Computed values

Within DFT (PBEsol), orthorhombic intermetallic HfNbNi [Ima2] is found to have a volume per atom of 16.1 A^3/atom.
tetragonal AsK$_{2}$PSr$_{2}$ [P-4m2] was studied in hybrid DFT (HSE06), where its theoretical bandgap energy equals 1.78 eV.
Within HLE17, TiPtSi [F-43m] is found to have a theoretical bandgap energy of 0.84 eV.
monoclinic S$_{4}$SnTe [C2/m] was studied in HSE06+D3, where its theoretical bandgap energy equals 1.33 eV.